Simulation summary

Q: What does hybrid DFT (HSE06) give for a (100)-oriented surface of C49 HfGe₂ (9.5 Å film) (remark: doubtful: the cell's symmetry or starting geometry may have kept it from a lower structure)?
A: The vacuum work function is 4.57 eV.